Formula & Space group & Method & Result \\
\hline
BaZnSn3 & I4mm, tetragonal & r²SCAN & phonon-limited resistivity at 300 K along the most conductive direction (r2SCAN) 15.27 μΩ cm; resistivity anisotropy ρ_max/ρ_min (r2SCAN) 9.18; Ziman resistivity ρe-ph at T = 77 K (r²SCAN) 4.82 μΩ cm; temperature coefficient of the phonon-limited resistivity at 300 K in r2SCAN 0.34 % per K; τ_Drude (300 K, r2SCAN) 6.8 fs; Drude plasma frequency calculated with r2SCAN 5.74 eV \\
CsNaHg2P2 & Ibam, orthorhombic & r²SCAN & formation energy -0.32 eV per atom \\